Computed values

dried amorphous SiO2, with strained, exposed Si and 1.4 free OH per nm², reaction SiHCl3 → SiCl3* + H*, 1.45 nm² cell, gas at 10 Pa / transition-state theory on optB88-vdW//r²SCAN+rVV10 (remark: r2SCAN+rVV10 missed its lab check on sticking probabilities; one patch of a glass that a learned potential made; the slab has a lower form) / Arrhenius activation energy of the reaction from the adsorbed state at 250 °C: 0.80 eV / log10 of the rate constant from the adsorbed state in s⁻¹ at 250 °C: 3.9 / log10(k_rev/s⁻¹) at 250 °C: -3.7 / log10 of the one-way (forward) rate per site in s⁻¹ at 250 °C, with no reverse reaction: -1.8
monoclinic InGaZnO4 (IGZO) (space group P2/m), Si-Zn pair (Si_Ga–Zn_Ga), Ga and Zn ordered in rows, charge +1, spin 1/2, about C1 symmetry, nucleus: O with 1 Zn at 1.97 Å and 3 In at 2.16 to 2.18 Å, 2.88 Å from the atom with the most spin / r²SCAN on HSE06 geometries / ¹⁷O quadrupolar coupling constant C_Q: -0.91 MHz / Voronoi atomic spin population ρ: 0.061 electrons
InAs (F-43m) with 6.25% of the As atoms replaced by Se (1.1×10²¹ cm⁻³), regular array of uncharged dopant atoms, r2SCAN+rVV10-optimized cell of the undoped host, spin-orbit effects omitted / r²SCAN (remark: the same calculation in HSE06 missed its lab check) / calculated E_g(charged) − E_g(neutral) for the undoped host with as many extra electrons in jellium: -0.015 eV
Ti at the Σ7 (321)[-111] symmetric tilt grain boundary in fcc Ir, one solute atom per 0.83 nm² / RPBE (remark: only its sign in r2SCAN was checked against measurements) / Rice-Wang change in work of separation per solute atom, solute at its most stable site on either fracture surface (negative if embrittling): -0.30 eV
Y impurity replacing Zr at the 180° DW on (100) in the polar o-phase (Pca2_1) of ZrO2, tetragonal mode preserved across the wall, polar layers in registry, charge state -1, defect at (0, 0, 0) in the nonpolar parent cell, one defect per 51 Å² of wall / r²SCAN on r²SCAN+rVV10 geometries (remark: not checked against measurements; the fixed cell favours places midway through a step; uncorrected for its images' field, which can attract the wall) / E_b to the domain wall (positive if attractive): 0.063 eV
isolated slab with 6 metal-atom layers built from bulk P21/c ZrO2 in the (001) orientation, biaxial strain ε = +3%, bare surfaces / r²SCAN+rVV10 (remark: not checked against measurements) / mean cation Bader charge Q_B in cation layer 1 from the surface, averaged over the upper and lower faces: 2.60 e / mean cation Bader charge Q_B in cation layer 2 from the surface, averaged over the upper and lower faces: 2.66 e / mean cation Bader charge Q_B in cation layer 3 from the surface, averaged over the upper and lower faces: 2.67 e
near-interfacial V_O in Si0.75Ge0.25(001)/SiO2/HfO2 (Si0.75Ge0.25 pseudomorphic to Si), 0.1 Å into the amorphous SiO2 from interface 1, the upper (001) face of Si0.75Ge0.25 against SiO2, at a site bonded to 2 Si / HSE (remark: one site in one model; one charge is only metastable; this method missed its lab check) / ε(0/-1) − E_VBM, Si0.75Ge0.25: 2.83 eV / E_CBM(Si0.75Ge0.25) − ε(0/-1): -1.91 eV / thermodynamic charge-state transition energy (0/-1) measured from the valence band top of amorphous SiO2: 7.04 eV / trap depth below the conduction band of amorphous SiO2, 0/-1 transition: 0.44 eV / thermodynamic charge-state transition energy (0/-1) measured from the valence band top of amorphous HfO2: 6.28 eV / trap depth below the conduction band of amorphous HfO2, 0/-1 transition: -0.72 eV
hexagonal gallium nitride, F in an interstitial position (F_i), each chemical potential set to the energy per atom of the pure element / r²SCAN with HSE06 band edges (remark: a lower state may be missing; not checked against measurements) / formation energy for E_F in the middle of the band gap: 0.23 eV / equilibrium charge state for a mid-gap Fermi level: -1 e
gas-phase dissociation GeMe2F2 → GeMe2F + F / r²SCAN-D4//ωB97X-D3(BJ) (remark: not checked against measurements) / bond dissociation energy D_0: 5.64 eV
pair of neutral Cu and Pd atoms in vacuum, b = 0 trajectory on the lowest electronic state found, as a function of relative translational energy / scalar-relativistic ωB97M-V (remark: not checked against measurements) / minimum interatomic separation R_min in a collision at 1 eV: 1.851 Å / minimum interatomic separation R_min in a collision at 3 eV: 1.733 Å / minimum interatomic separation R_min in a collision at 10 eV: 1.541 Å / minimum interatomic separation R_min in a collision at 30 eV: 1.324 Å / minimum interatomic separation R_min in a collision at 100 eV: 1.064 Å / minimum interatomic separation R_min in a collision at 300 eV: 0.831 Å
amorphous Si3N4 surface with 4.3 NH2 nm⁻² and 4.3 NH nm⁻², reaction N-H* + SiH3(nBu) → N-SiH2(nBu)* + H2 (SiH3(nBu) = butylsilane), at a gas pressure of 10 Pa, in a 1.16 nm² simulation cell / transition-state theory on HSE06-D3(BJ)//r²SCAN+rVV10 (remark: not checked against measurements; its edge-sharing tetrahedra may be unusually reactive; one patch of a glass that a learned potential made; the slab has a lower form) / log10 k_des (k_des in s⁻¹) for the gaseous product at 250 °C: 12.8
antipolar orthorhombic HfO2 (space group Pbca) in which lanthanum and germanium substitute for 12.5% and 6.25% of the cations, respectively, and 3.12% of the oxygen sites are left empty to compensate, fully relaxed, single Hf26La4Ge2O62 SQS / HSE06 on r²SCAN+rVV10 geometries (remark: not checked against measurements; the polar phase is strongly distorted) / energy relative to the polar orthorhombic Pca2_1 phase: 5.2 meV per formula unit
diamond-cubic germanium (space group Fd-3m), Zn in an interstitial position (Zn_i), BTE-RTA at 300 K, neutral defect density of 1e20 cm^-3 / HSE06 (partly with r²SCAN force constants) + T-matrix and Boltzmann transport (remark: the same calculation in r2SCAN missed its lab check; from a small supercell, whose images affect the defect strongly) / vibrational frequency below which modes carry 50% of the phonon heat flux: 0.97 THz / MFP below which phonons contribute 50% of the lattice thermal conductivity: 1100 nm
amorphous GaZnO_x (Ga/Zn = 1/2), H atom (neighbours Zn at 1.73 Å (which has 4 O), Zn at 1.92 Å (4 O); nearest O at 2.49 and 2.51 Å) with the most spin in its sphere at interstitial H (charge 0; as H on metal; nearest metals Zn at 1.7 Å, Zn at 1.9 Å, Zn at 2.9 Å, Zn at 3.0 Å and Ga at 3.1 Å) / HSE06 on r²SCAN geometries (remark: a learned potential made the glass; this form is never the stable one in HSE06) / s-orbital spin population in the atom's PAW sphere: 0.214 electrons
cubic Mo (molybdenum) (space group Im-3m), cleavage fracture on (310) planes, interlayer spacing 1.00 Å at the cleavage plane / r²SCAN / bonds cut per unit area of the cleavage plane: 63.7 per nm² / longitudinal elastic constant normal to the plane: 465 GPa
1,3-cyclohexadiene on the Ru(10-15) surface, chd: 1,3-cyclohexadiene / detailed balance with unit sticking on optB88-vdW//rev-vdW-DF2 (remark: the same calculation in rev-vdW-DF2 missed its lab check on binding energies) / log10 of the rate constant for desorption in s⁻¹ at 200 °C: -13.6 / log10 of the rate constant for desorption in s⁻¹ at 300 °C: -8.1 / log10 of the rate constant for desorption in s⁻¹ at 400 °C: -4.4